We ran HSE06 hybrid DFT on Al-site Hg in BiAlO<sub>3</sub> (P4mm, #99) (on 1 of 8 sublattice sites) (remark: doubtful) and found that its total spin moment per cell is 0.000 μB and its maximum atom-resolved spin moment is 0.000 μB. We ran GGA-PBEsol on a neutral Br-on-Bi antisite in BaCaBiBr (R-3m, #166) (supercell of 32 atoms) (remark: doubtful: the moment doesn't fit the electron count, so bands are partly filled on this k-mesh) and found that its total spin moment per cell is 1.556 μB and its maximum atom-resolved spin moment is 0.063 μB. We ran vdW-DF2 on Sn-site W in kesterite Cu<sub>2</sub>ZnSnS<sub>4</sub> (on 1 of 4 sublattice sites) (remark: doubtful: the k-mesh, or the interpolation on it, may be too coarse) and found that its total spin moment per cell is 1.925 μB. We ran DFT-LDA on a neutral F vacancy in NaMgSO4F (C2/c) (32-atom cell) and found that its total spin moment per cell is 1 μB and its maximum atom-resolved spin moment is 0.296 μB. When a neutral Rb vacancy in Rb<sub>2</sub>MgCdF<sub>6</sub> (Fm-3m, #225) (supercell of 30 atoms) is calculated with DD-RSH-CAM, the total spin moment per cell is 1 μB. We ran GGA-PBEsol on Cu-site W in chalcopyrite-type CuPN<sub>2</sub> (on 1 of 8 sublattice sites) (remark: doubtful: the moment doesn't fit the electron count, so bands are partly filled on this k-mesh) and found that its total spin moment per cell is 2.631 μB and its maximum atom-resolved spin moment is 0.991 μB. We ran r2SCAN meta-GGA on a neutral N vacancy (site 2 of 2) in Al<sub>6</sub>N<sub>5</sub>P (P31m, #157) (supercell of 36 atoms) and found that its total spin moment per cell is 1 μB and its maximum atom-resolved spin moment is 0.083 μB. We ran GGA-PBEsol on a neutral In-on-Ba antisite (site 2 of 2) in Ba3In2WO9 (P-3m1) (45-atom cell) and found that its total spin moment per cell is 1 μB and its maximum atom-resolved spin moment is 0.190 μB. When a neutral Ca vacancy in SrCaSSe (R3m) (28-atom cell) is calculated with r2SCAN meta-GGA (remark: doubtful: the moment doesn't fit the electron count, so bands are partly filled on this k-mesh), the total spin moment per cell is 1.791 μB and the maximum atom-resolved spin moment is 0.316 μB. We ran TM on Pb-site Mo in rock-salt PbSe (on 1 of 16 sublattice sites) (remark: doubtful: the moment doesn't fit the electron count, so bands are partly filled on this k-mesh) and found that its total spin moment per cell is 3 μB and its maximum atom-resolved spin moment is 2.335 μB. We ran DD-r²SCANH on a neutral Se interstitial in Cs2SeCl6 (Fm-3m) (36-atom cell) (remark: doubtful) and found that its total spin moment per cell is 2 μB. We ran rVV10 on P substituting for S (site 2 of 2) in Ga3Se2S (P3m1) (1 in 6) (remark: doubtful) and found that its total spin moment per cell is 0.173 μB and its maximum atom-resolved spin moment is 0.041 μB. When a neutral As vacancy (site 2 of 2) in Ga<sub>4</sub>As<sub>3</sub>Sb (Pmm2, #25) (supercell of 32 atoms) is calculated with MS0, the total spin moment per cell is 0.926 μB and the maximum atom-resolved spin moment is 0.087 μB. When a neutral F vacancy (site 1 of 3) in MgB<sub>2</sub>F<sub>8</sub> (C2/m, #12) (supercell of 33 atoms) is calculated with r²SCAN+D3(BJ), the total spin moment per cell is 1 μB and the maximum atom-resolved spin moment is 0.144 μB. We ran HSE06 hybrid DFT on S-site Br in CrAg<sub>3</sub>S<sub>4</sub> (I-42m, #121) (on 1 of 16 sublattice sites) and found that its total spin moment per cell is 5 μB and its maximum atom-resolved spin moment is 2.233 μB. When N-site O (site 2 of 3) in α-P<sub>3</sub>N<sub>5</sub> (C2/c, #15) (on 1 of 20 sublattice sites) is calculated with GGA-PBEsol, the total spin moment per cell is 1 μB and the maximum atom-resolved spin moment is 0.162 μB.